Simulation summary

* hydroxylated monoclinic ZrO2(-111), with 4.5 bridging OH per nm², carrying the product of O-H* + MoOCl4 → O-MoOCl3* + HCl, reaction MoOCl3* + H2 → MoHCl3(OH)*, 1.33 nm² cell, gas at 10 Pa: transition-state theory on HSE06-D3(BJ)//r²SCAN+rVV10 (remark: not checked against measurements; with estimated vibrations) log10 k_fwd (k_fwd in s⁻¹, adsorbed reactant) at 250 °C -6.5
* amorphous HfO2 with 6.7×10¹⁴ OH/cm², reaction O-[C2H6ClSi]* + HfCl4 → O-HfCl3* + [C2H6ClSi]Cl at a full inhibitor layer of dichlorodimethylsilane (bound by SiMe2Cl2 + H* → SiC2H6Cl* + HCl; 3.3 per nm²), in-plane cell area 1.19 nm², pressure of the gas 10 Pa: transition-state theory on HSE06-D3(BJ)//r²SCAN+rVV10 (remark: not checked against measurements; from a constrained structure, not a true saddle; one patch of a glass that a learned potential made; with estimated vibrations) log10 k_fwd (k_fwd in s⁻¹, adsorbed reactant) at 250 °C -11.0
* clean (110) facet of W, reaction [C6H6N]* + HfCp2Cl2 → Cl* + [C6H6N]Hf(C5H5)2Cl* (HfCp2Cl2 = dichlorobis(cyclopentadienyl)hafnium) at a full inhibitor layer of aniline (bound by aniline → C6H6N* + ½ H2; 2.7 per nm²), in-plane cell area 1.48 nm², pressure of the gas 10 Pa: transition-state theory on rev-vdW-DF2//r²SCAN+rVV10 (remark: not checked against measurements; an unconfirmed saddle; with estimated vibrations) log10 k_fwd (k_fwd in s⁻¹, adsorbed reactant) at 250 °C -0.5
* amorphous Al2O3 with 7.2×10¹⁴ OH/cm², reaction MoCl5 → MoCl4* + Cl* at a full inhibitor layer of benzoic acid (bound by PhCOOH + OH* → C7H5O2* + H2O; 4.5 per nm²), in-plane cell area 1.11 nm², pressure of the gas 10 Pa: transition-state theory on rev-vdW-DF2//r²SCAN+rVV10 (remark: not checked against measurements; from a constrained structure, not a true saddle; one patch of a glass that a learned potential made; the slab has a lower form; with estimated vibrations) log10 k_fwd (k_fwd in s⁻¹, adsorbed reactant) at 400 °C -27.0
* clean (110) facet of Mo, reaction Ta(NtBu)(NMe2)3 → C10H26N4Ta* + H* (by C-H scission; Ta(NtBu)(NMe2)3 = (tert-butylimido)tris(dimethylamido)tantalum) at a full inhibitor layer of aniline (bound by aniline → C6H6N* + ½ H2; 2.6 per nm²), in-plane cell area 1.54 nm², pressure of the gas 10 Pa: transition-state theory on rev-vdW-DF2//r²SCAN+rVV10 (remark: not checked against measurements; an unconfirmed saddle; with estimated vibrations) log10 k_fwd (k_fwd in s⁻¹, adsorbed reactant) at 250 °C -6.2
* amorphous SiO2 with 4.1×10¹⁴ OH/cm², reaction CCTBA → Co2(CO)5(C6H10)* + CO (CCTBA = dicobalt hexacarbonyl tert-butylacetylene), in-plane cell area 1.45 nm², pressure of the gas 10 Pa: transition-state theory on rev-vdW-DF2//r²SCAN+rVV10 (remark: this method missed its lab check on sticking probabilities; an approximate top, which may be no true saddle; an unconfirmed saddle; one patch of a glass that a learned potential made; the saddle may be that of another motion; the slab has a lower form; with estimated vibrations) log10 k_fwd (k_fwd in s⁻¹, adsorbed reactant) at 250 °C 0.3, log kb (base 10, backward reaction, s⁻¹) at 250 °C 10.5, log10 of the probability of reaction per gas-surface collision at 250 °C -11.7
* dimerized Si(100)-(2×1) surface saturated with one H atom per dimer atom, reaction Si-H* + MoOCl4 → Si-(MoOCl4·H)*, in-plane cell area 1.18 nm², pressure of the gas 10 Pa: transition-state theory on rev-vdW-DF2//r²SCAN+rVV10 (remark: this method missed its lab check on sticking probabilities; a higher saddle may lie on the way; an electron probably moves on adsorption; its electronic state is in doubt; with estimated vibrations) log10 k_fwd (k_fwd in s⁻¹, adsorbed reactant) at 250 °C 5.5
* clean (0001) facet of Ru, reaction [C8H18O3P]* + HfCl4 → Cl* + [C8H18O3P]HfCl3* at a full inhibitor layer of octylphosphonic acid (bound by OctPO3H2 → PC8H18O3* + ½ H2; 5.7 per nm²), in-plane cell area 1.57 nm², pressure of the gas 10 Pa: transition-state theory on rev-vdW-DF2//r²SCAN+rVV10 (remark: not checked against measurements; a lower path may exist; from a constrained structure, not a true saddle; the top may be a constrained point on the way into the layer; with estimated vibrations) log10 k_fwd (k_fwd in s⁻¹, adsorbed reactant) at 250 °C -25.3
* clean TiN(100) surface, reaction Mo(cht)(CO)3 → C10H7MoO3* + H* (by C-H scission, on the surface's metal atoms; Mo(cht)(CO)3 = tricarbonyl(cycloheptatriene)molybdenum) at a full inhibitor layer of pyridine (bound by pyridine → C5H4N* + ½ H2; 4.5 per nm²), less one molecule per cell,, in-plane cell area 1.78 nm², pressure of the gas 10 Pa: transition-state theory on optB88-vdW//r²SCAN+rVV10 (remark: not checked against measurements; its electronic state is in doubt; with estimated vibrations) log10 k_fwd (k_fwd in s⁻¹, adsorbed reactant) at 250 °C -10.5
* clean (0001) facet of Co, reaction Ru(EtCp)2 → C14H17Ru* + H* (by C-H scission; Ru(EtCp)2 = bis(ethylcyclopentadienyl)ruthenium) at a full inhibitor layer of butylphosphonic acid (bound by BuPO3H2 → PC4H10O3* + ½ H2; 5.4 per nm²), in-plane cell area 1.47 nm², pressure of the gas 10 Pa: transition-state theory on rev-vdW-DF2//r²SCAN+rVV10 (remark: not checked against measurements; a structure isn't fully relaxed; a surface atom is drawn up, over an unknown barrier; from a constrained structure, not a true saddle; the inhibitors move aside, over an unknown barrier; with estimated vibrations) log10 k_fwd (k_fwd in s⁻¹, adsorbed reactant) at 250 °C -42.3
* Ge(100)-(2×1), with one H on each dimer atom, reaction Ge-H* + Hf(NMe2)4 → Ge-NMe2* + HfH(NMe2)3 (Hf(NMe2)4 = tetrakis(dimethylamido)hafnium), 1.28 nm² cell, gas at 10 Pa: transition-state theory on ωB97M-V//r²SCAN+rVV10 (remark: r2SCAN+rVV10 missed its lab check on sticking probabilities; a lower path may exist; with estimated vibrations) log10 k_fwd (k_fwd in s⁻¹, adsorbed reactant) at 250 °C 3.3
* clean (111) facet of Cu, reaction CoCp(CO)2 → Co(C5H5)(CO)* + CO* (CoCp(CO)2 = dicarbonyl(cyclopentadienyl)cobalt) at a full inhibitor layer of butanethiol (bound by BuSH → C4H9S* + ½ H2; 6.1 per nm²), in-plane cell area 1.48 nm², pressure of the gas 10 Pa: transition-state theory on optB88-vdW//r²SCAN+rVV10 (remark: not checked against measurements; from a constrained structure, not a true saddle; the inhibitors move aside, over an unknown barrier; the top may be a constrained point on the way into the layer; with estimated vibrations) log10 k_fwd (k_fwd in s⁻¹, adsorbed reactant) at 250 °C -41.3
* amorphous MoO3 surface bearing 4.1 OH groups per square nanometer, a model of the native oxide on Mo metal, reaction O-H* + Ru(EtCp)(NC4H4) → O-Ru(NC4H4)* + EtCpH (Ru(EtCp)(NC4H4) = (ethylcyclopentadienyl)(pyrrolyl)ruthenium), in-plane cell area 1.46 nm², pressure of the gas 10 Pa: transition-state theory on HSE06-D3(BJ)//r²SCAN+rVV10 (remark: r2SCAN+rVV10 missed its lab check on sticking probabilities; one patch of a glass that a learned potential made) log10 k_fwd (k_fwd in s⁻¹, adsorbed reactant) at 250 °C -1.2
* hydroxylated (0001) surface of wurtzite ZnO with 5.6 bridging OH groups per nm², reaction HfCp(NMe2)3 → Hf(C5H5)(NMe2)2* + NMe2* (HfCp(NMe2)3 = (cyclopentadienyl)tris(dimethylamido)hafnium), in-plane cell area 1.08 nm², pressure of the gas 10 Pa: transition-state theory on optB88-vdW//r²SCAN+rVV10 (remark: r2SCAN+rVV10 missed its lab check on sticking probabilities; a lower, reacted state exists; includes a rearrangement of the surface; the adsorbed molecule has a nearly broken bond; the polar slab has an unscreened field; the saddle may be that of another motion; with estimated vibrations) log10 k_fwd (k_fwd in s⁻¹, adsorbed reactant) at 250 °C 6.2
* OH-terminated wz-CoO(0001), 5.7 bridge-bonded OH per nm², a model for cobalt's native oxide, reaction [C4H9O3P]* + HfCl4 → Cl* + [C4H9O3P]HfCl3* at a full inhibitor layer of butylphosphonic acid (bound by BuPO3H2 → PC4H10O3* + H*; 2.8 per nm²), less one molecule per cell,, in-plane cell area 1.40 nm², pressure of the gas 10 Pa: transition-state theory on rev-vdW-DF2//r²SCAN+rVV10 (remark: not checked against measurements; from a constrained structure, not a true saddle; this method nearly closes the oxide's gap; with estimated vibrations) log10 k_fwd (k_fwd in s⁻¹, adsorbed reactant) at 250 °C 2.2
* amorphous Si3N4 with F and NH surface densities of 4.3 and 4.3 nm⁻², respectively, reaction F* + Hf(MeCp)2Me(OMe) → OMe* + Hf(MeCp)2MeF (Hf(MeCp)2Me(OMe) = methoxo(methyl)bis(methylcyclopentadienyl)hafnium), in-plane cell area 1.16 nm², pressure of the gas 10 Pa: transition-state theory on HSE06-D3(BJ)//r²SCAN+rVV10 (remark: r2SCAN+rVV10 missed its lab check on sticking probabilities; a higher saddle may lie on the way; its edge-sharing tetrahedra may be unusually reactive; one patch of a glass that a learned potential made; the slab has a lower form) log10 k_fwd (k_fwd in s⁻¹, adsorbed reactant) at 250 °C -1.0
* Si0.5Ge0.5(100)-(2×1) with the dangling bond of each dimer atom saturated by one H, reaction MoCl5 → MoCl5* (in which the surface's Si-Ge bond parts), in-plane cell area 1.22 nm², pressure of the gas 10 Pa: transition-state theory on optB88-vdW//r²SCAN+rVV10 (remark: r2SCAN+rVV10 missed its lab check on sticking probabilities; a structure isn't fully relaxed; one random arrangement of the alloy; other bonds change too; with estimated vibrations) log10 k_fwd (k_fwd in s⁻¹, adsorbed reactant) at 250 °C 3.1
* Ru(0001) surface covered by disordered RuO2 with 3.8 OH/nm² (Ru native-oxide model), reaction O-H* + Ru(EtCp)2 → O-Ru(EtCp)* + EtCpH (Ru(EtCp)2 = bis(ethylcyclopentadienyl)ruthenium) at a full inhibitor layer of pyridine (bound by pyridine → pyridine*; 1.9 per nm²), in-plane cell area 1.57 nm², pressure of the gas 10 Pa: transition-state theory on optB88-vdW//r²SCAN+rVV10 (remark: not checked against measurements; an unconfirmed saddle; its electronic state is in doubt; one patch of a glass that a learned potential made; the reference layer relaxed to a lower form; with estimated vibrations) log10 k_fwd (k_fwd in s⁻¹, adsorbed reactant) at 250 °C -3.7
* clean C54-TiSi2(001), reaction Si-[C3H9Si]* + Hf(NMe2)4 → Si-Hf(NMe2)3* + [C3H9Si]NMe2* (Hf(NMe2)4 = tetrakis(dimethylamido)hafnium) at a full inhibitor layer of (dimethylamino)trimethylsilane (bound by SiMe3(NMe2) → SiC3H9* + C2H6N*; 1.3 per nm²), in-plane cell area 1.57 nm², pressure of the gas 10 Pa: transition-state theory on rev-vdW-DF2//r²SCAN+rVV10 (remark: not checked against measurements; the slab has a lower form; with estimated vibrations) log10 k_fwd (k_fwd in s⁻¹, adsorbed reactant) at 250 °C -10.2
* clean (111) facet of Pt, reaction [C4H7O]* + Ru(tmm)(CO)3 → [C4H7O]Ru(tmm)(CO)2* + CO (Ru(tmm)(CO)3 = tricarbonyl(trimethylenemethane)ruthenium) at a full inhibitor layer of butanal (bound by butanal → C4H7O* + ½ H2; 5.4 per nm²), in-plane cell area 1.67 nm², pressure of the gas 10 Pa: transition-state theory on rev-vdW-DF2//r²SCAN+rVV10 (remark: not checked against measurements; from a constrained structure, not a true saddle; the reference layer relaxed to a lower form; with estimated vibrations) log10 k_fwd (k_fwd in s⁻¹, adsorbed reactant) at 250 °C -31.7